Q: What does MN15-L give for Mg3BeS2Se2 (R3m)?
A: The hole conductivity effective mass (directional harmonic mean) is 0.723 m₀.

Q: What does rev-vdW-DF2+SOC give for CdCl₆Sn (R3̄, no. 148) (remark: doubtful)?
A: The hole conductivity effective mass (directional harmonic mean) is 2.129 m₀.

Task: estimate the DFT (PBEsol) result for thallium tungstate (I4̄2m, no. 121).
Answer: hole conductivity effective mass (directional harmonic mean) 0.890 m₀

Q: What does rVV10 give for GeSnS3Se (Pm) (remark: doubtful: the gap is so narrow that the bands may be inverted)?
A: The hole conductivity effective mass (directional harmonic mean) is 0.601 m₀.

Task: estimate the EV93 result for Ca₃Nb₂O₉Sr (P3̄m1, no. 164) (remark: doubtful).
Answer: hole conductivity effective mass (directional harmonic mean) 2.015 m₀

Q: What does DFT (PBEsol) give for AlNbO4 (P2/c) (remark: doubtful)?
A: The hole conductivity effective mass (directional harmonic mean) is 2.069 m₀.

Task: estimate the r2SCAN meta-GGA result for BeK₃P₂Rb (R3m, no. 160) (remark: doubtful).
Answer: hole conductivity effective mass (directional harmonic mean) 2.981 m₀

Q: What does DFT (PBEsol) give for Na2PbCl4 (Cmmm)?
A: The hole conductivity effective mass (directional harmonic mean) is 1.741 m₀, the polycrystalline shear modulus in the Voigt-Reuss-Hill approximation is 8.39 GPa, the VRH Young's modulus is 21.03 GPa, the ν_VRH is 0.254 and the speed of sound (longitudinal, polycrystalline) is 2.713 km/s.

Q: What does DFT (PBEsol) give for AsAuO₄ (I4̄, no. 82) (remark: doubtful)?
A: The hole conductivity effective mass (directional harmonic mean) is 3.578 m₀.

Task: estimate the r2SCAN meta-GGA result for As₄BeMgSn₂ (I4̄, no. 82).
Answer: hole conductivity effective mass (directional harmonic mean) 0.178 m₀

Task: estimate the r2SCAN+SOC result for Cd2Si2PSbAs2 (C2).
Answer: hole conductivity effective mass (directional harmonic mean) 0.153 m₀ and excess enthalpy over a mechanical mixture of C2 Cd₂Si₂PAs₃ and C2 Cd₂Si₂PSb₃ 9.236 meV per atom

Q: What does revTPSS give for Na2GeBr3Cl (Amm2)?
A: The hole conductivity effective mass (directional harmonic mean) is 1.495 m₀.

Q: What does SCAN+rVV10 give for lithium metatitanate (Cmmm, no. 65)?
A: The hole conductivity effective mass (directional harmonic mean) is 1.381 m₀.

Q: What does TASK give for Cd₄HgSTe₄ (R3m, no. 160)?
A: The hole conductivity effective mass (directional harmonic mean) is 0.233 m₀.

Q: What does r2SCAN meta-GGA give for LaNbSe₄ (P2/c, no. 13) (remark: doubtful)?
A: The hole conductivity effective mass (directional harmonic mean) is 0.438 m₀.

Q: What does mBJ give for LaNiSb (F4̄3m, no. 216)?
A: The hole conductivity effective mass (directional harmonic mean) is 0.273 m₀.

Task: estimate the LAK result for Br₄In₂Se (I4/mmm, no. 139).
Answer: hole conductivity effective mass (directional harmonic mean) 0.540 m₀

Q: What does r2SCAN meta-GGA give for Ag₂C₃CuN₃S₂Se (Cm, no. 8)?
A: The hole conductivity effective mass (directional harmonic mean) is 0.724 m₀, the Γ-point frequency of the computational cell's topmost phonon branch is 2202 1/cm and the excess enthalpy over a mechanical mixture of Cm CuAg₂C₃N₃S₃ and Cm CuAg₂C₃N₃Se₃ is -1.051 meV per atom.

Task: estimate the r2SCAN meta-GGA result for Cd₂MgPbSSe₂Te (P1, no. 1) (remark: doubtful).
Answer: hole conductivity effective mass (directional harmonic mean) 0.739 m₀

Task: estimate the r2SCAN+D3(BJ) result for Rb₂Se₂Zn (Ibam, no. 72) (remark: doubtful).
Answer: hole conductivity effective mass (directional harmonic mean) 1.711 m₀

Q: What does r2SCAN+SOC give for GeSi₅Sn₂ (Cmm2, no. 35)?
A: The hole conductivity effective mass (directional harmonic mean) is 0.150 m₀.

Task: estimate the DFT-LDA result for CsMgRhCl6 (P312) (remark: doubtful).
Answer: hole conductivity effective mass (directional harmonic mean) 4.645 m₀

Task: estimate the rVV10 result for BeBr₃IZn (P1, no. 1) (remark: doubtful).
Answer: hole conductivity effective mass (directional harmonic mean) 1.582 m₀

Task: estimate the rVV10 result for BrH₂La (R3̄m, no. 166).
Answer: hole conductivity effective mass (directional harmonic mean) 0.626 m₀, polycrystalline shear modulus in the Voigt-Reuss-Hill approximation 21.39 GPa, VRH Young's modulus 53.60 GPa, C11 105.0 GPa and C12 29.90 GPa